According to r2SCAN, Ru2CuSn (P63/mmc) has a calculated density of 9.98 g/cm³, an energy relative to the most stable decomposition products of 307 meV per atom, a cohesion energy of 4.69 eV atom⁻¹ and a total DOS at the Fermi energy of 0.76 per eV per atom.

At the r2SCAN+rVV10 level, Zn2OS (P41212) shows a calculated density of 4.72 g/cm³, an energy relative to the most stable decomposition products of 95 meV per atom and a cohesion energy of 3.55 eV atom⁻¹.

At the r2SCAN level, Nb3Mn2C (P4132) shows a calculated density of 7.45 g/cm³, a cohesion energy of 5.76 eV atom⁻¹ and a total DOS at the Fermi energy of 0.66 per eV per atom.

According to r2SCAN+rVV10, YPSe3 (P212121) has a calculated density of 4.81 g/cm³, an energy relative to the most stable decomposition products of 55 meV per atom and a cohesion energy of 4.30 eV atom⁻¹.

At the r2SCAN+rVV10 level, CPN3 (R-3m) shows a calculated density of 2.21 g/cm³, an energy relative to the most stable decomposition products of 81 meV per atom and a cohesion energy of 5.31 eV atom⁻¹.

At the r2SCAN level, Ba3SrCu2Se4 (P1) (no spin) shows a calculated density of 5.09 g/cm³, a cohesion energy of 4.43 eV atom⁻¹ and a total DOS at the Fermi energy of 0.059 per eV per atom.

At the r2SCAN level, Fe2Be15Al2 (R-3m) shows a calculated density of 3.05 g/cm³, an energy relative to the most stable decomposition products of 3 meV per atom, a cohesion energy of 3.99 eV atom⁻¹ and a total DOS at the Fermi energy of 0.03 per eV per atom.

At the r2SCAN level, FeIr (P4/nmm) shows a calculated density of 15.64 g/cm³, an energy relative to the most stable decomposition products of 142 meV per atom, a cohesion energy of 5.95 eV atom⁻¹ and a total DOS at the Fermi energy of 0.74 per eV per atom.

According to r2SCAN+U+rVV10, VSiF7 (P-3) has a calculated density of 2.67 g/cm³ and an energy relative to the most stable decomposition products of 71 meV per atom.

According to r2SCAN+rVV10, AlSn2Bi (P3m1) has a calculated density of 5.86 g/cm³, an energy relative to the most stable decomposition products of 55 meV per atom, a cohesion energy of 3.25 eV atom⁻¹ and a total DOS at the Fermi energy of 0.01 per eV per atom.

At the r2SCAN level, Ba3YN3 (C2/m) shows a calculated density of 4.67 g/cm³, an energy relative to the most stable decomposition products of 82 meV per atom, a cohesion energy of 4.44 eV atom⁻¹ and a total DOS at the Fermi energy of 0.44 per eV per atom.

According to r2SCAN+rVV10, Ti2O3(SO4) (C2/c) has a calculated density of 3.65 g/cm³ and an energy relative to the most stable decomposition products of 15 meV per atom.

According to r2SCAN, VCr3Ni3 (Amm2) has a calculated density of 7.69 g/cm³, an energy relative to the most stable decomposition products of 118 meV per atom, a cohesion energy of 4.17 eV atom⁻¹ and a total DOS at the Fermi energy of 0.52 per eV per atom.

At the r2SCAN level, CaVC (Cmme) shows a calculated density of 2.77 g/cm³, an energy relative to the most stable decomposition products of 90 meV per atom, a cohesion energy of 5.13 eV atom⁻¹ and a total DOS at the Fermi energy of 0.74 per eV per atom.

According to r2SCAN+rVV10, Bi4Fe2O9 (C2) has a calculated density of 7.71 g/cm³, an energy relative to the most stable decomposition products of 96 meV per atom and a cohesion energy of 4.43 eV atom⁻¹.

According to r2SCAN, BaAlSn3 (P-6m2) has a calculated density of 5.70 g/cm³, an energy relative to the most stable decomposition products of 112 meV per atom, a cohesion energy of 3.39 eV atom⁻¹ and a total DOS at the Fermi energy of 0.46 per eV per atom.